Q: What does TM give for a (11-20)-oriented surface of Ta2W [P-3m1] (9.1 Å thin film) (remark: doubtful: it includes the strain energy of another functional's geometry)?
A: The γ_surf is 3.14 J m⁻².

Task: estimate the HSE result for the (010) surface of Sc2In2GaN5 [Immm] (6.8 Å film).
Answer: γ_surf 0.98 J m⁻²

Task: estimate the PET-OMAD-S (machine-learned potential) result for a (001)-oriented surface of MgZr3 [Pmmn] (11.0 Å thin film).
Answer: γ_surf 1.41 J m⁻²

Q: What does SCAN+rVV10 give for RuW8 [I4/mmm]?
A: The DOS within ~0.2 eV of EF is 0.711 states/eV per atom.

Q: What does r²SCAN give for Ba2GeO6Zr [Fm-3m]?
A: The computed largest energy gap near the Fermi level is 4.488 eV and the computed highest occupied to lowest unoccupied eigenvalue gap is 4.488 eV.

Task: estimate the PET-OMat-S (machine-learned potential) result for Mn on the Zr site in Hf3IrSb2Zr3 [P31m] (1 of 9 replaced).
Answer: energy of substitution 1.72 eV

Q: What does MACE-MPA-0 (machine-learned potential) give for Al2Mg6Sr [P4/mmm]?
A: The E_form is -0.06 eV/atom.

Q: What does r²SCAN give for Sn on the Ge site (6-fold site) in Ge7Ta10 [P-31m] (1 of 14 replaced)?
A: The energy of substitution is 2.50 eV.

Task: estimate the HISS result for a (100)-oriented surface of FeHf4 [I4/m] (3.8 Å thin film).
Answer: DOS within ~0.2 eV of EF 0.632 states/eV per atom, degree of spin polarisation around EF -29.15 % and largest atomic spin magnetic moment 3.114 μB

Q: What does r2SCAN+D3(BJ) give for an isolated sheet of GeSSe [Pmm2] (layer number N = 1) (remark: doubtful)?
A: The ionization potential (IP) is 4.76 eV.

Task: estimate the r2SCAN+rVV10 result for LaIrCoO6 [P312] (remark: doubtful: the average over energy may be far from the value at the Fermi level itself, and can even change the other way).
Answer: DOS within ~0.4 eV of EF 0.354 states/eV per atom

Q: What does r²SCAN give for AgS2Sb [P2/c]?
A: The average electron effective mass is 0.29 mₑ.

Task: estimate the GGA-PBEsol result for the neutral In vacancy in AuIn2La3Mg3 [P31m] (27-atom supercell).
Answer: DOS within ~0.4 eV of EF 0.839 states/eV per atom

Task: estimate the r2SCAN+SOC result for Pt substituting for Rh in CrRh3 [Pm-3m] (16.7% Pt).
Answer: DOS within ~0.4 eV of EF 1.041 states/eV per atom, total spin magnetic moment of the cell 3.716 μB, largest atomic spin magnetic moment 2.874 μB and maximum magnitude of the site-projected orbital moment 0.068 μB

Q: What does rVV10 give for the neutral Ta vacancy in Fe3SnTa2 [P63/mmc] (36-atom host supercell, chemical potentials taken from the elemental phases) (remark: doubtful: it includes the strain energy of another functional's geometry)?
A: The E_f is 2.21 eV.

Task: estimate the HSE result for N on the O site (site 2 of 4) in BaLiO4P [Cc] (1 of 24 replaced).
Answer: energy of substitution 5.41 eV

Task: estimate the EAM (force field) result for Co2NiPd3 [P3m1].
Answer: C44 46.02 GPa, Poisson's ratio (Voigt–Reuss–Hill average) 0.358, vL (polycrystal) 4.859 km s⁻¹, shear sound speed (polycrystalline) 2.286 km s⁻¹ and θD from the mean sound velocity 324.4 K

Q: What does r²SCAN give for the (11-20) surface of Sr2Ag6Sn [P-3m1] (11.9 Å film)?
A: The γ_surf is 0.74 J m⁻².

Task: estimate the GGA-PBEsol result for the neutral Ca vacancy (site 2 of 2) in Ca2GeSnTe4 [P2/m] (32-atom supercell).
Answer: computed largest energy gap near the Fermi level 1.026 eV and computed highest occupied to lowest unoccupied eigenvalue gap 0.000 eV

Q: What does r²SCAN give for AsGe29Sn12 [Cm]?
A: The unit-cell parameter a is 7.301 Å, the cell parameter along the b axis is 12.62 Å and the cell parameter along the c axis is 24.25 Å.

Task: estimate the PET-OMAD-S (machine-learned potential) result for Cd on the Zn site (site 2 of 3) in BaZn5 [Cmcm] (1 of 20 replaced).
Answer: energy of substitution 0.18 eV

Task: estimate the GGA-PBEsol result for Mn on the Ni site (11-fold site) in GeNi2 [P63/mmc] (1 of 24 replaced).
Answer: energy of substitution 0.75 eV

Q: What does HSE give for a neutral Ga vacancy in MgAu8Ga2 [P-1] (33-atom cell, from the pure elements) (remark: doubtful: it includes the strain energy of another functional's geometry)?
A: The E_f is 0.66 eV.

Q: What does WC give for Al3Co3Ti2 [P4mm]?
A: The DOS within ~0.4 eV of EF is 0.642 states/eV per atom.

Q: What does r2SCAN+D3(BJ)-ATM give for Te on the P site (site 3 of 6) in AlAsGa3P3 [Pmm2] (1 of 12 replaced)?
A: The energy of substitution is 1.72 eV.

Q: What does GGA-PBEsol give for Y substituting for Tb in TbAl2 [Fd-3m] (12.5% Y)?
A: The unit-cell parameter a is 7.780 Å, the mean dopant–neighbour distance over the 16 closest atoms is 3.267 Å and the relative change in mean atomic volume is 0.199 %.

Q: What does BLYP give for a (11-20)-oriented surface of Cd2MgSe5Zn2 [R3m] (4.1 Å thin film)?
A: The computed VBM–CBM gap is 2.50 eV.

Task: estimate the vdW-DF result for a (10-10)-oriented surface of Nb3Pt2V3 [R32] (8.1 Å thin film).
Answer: work function φ 3.65 eV

Task: estimate the HSE12+SOC result for a (001)-oriented surface of AlY [Cmcm] (6.6 Å thin film).
Answer: computed VBM–CBM gap 0.00 eV

Task: estimate the MACE-MPA-0 (machine-learned potential) result for Ni5PPt6 [Immm].
Answer: Hill shear modulus 61.07 GPa, Young's modulus (Voigt–Reuss–Hill average) 167.1 GPa, Poisson's ratio (Voigt–Reuss–Hill average) 0.368, vL (polycrystal) 4.361 km s⁻¹, shear sound speed (polycrystalline) 1.991 km s⁻¹ and θD from the mean sound velocity 281.1 K

Q: What does HSE give for a (11-20)-oriented surface of Cd2CsP2Rb [P-3m1] (8.8 Å thin film)?
A: The computed VBM–CBM gap is 1.62 eV.

Q: What does GGA-PBEsol give for V substituting for Ta in TaMn2Ga [P4/mmm] (1 in 8) (remark: doubtful)?
A: The energy of substitution is 0.02 eV.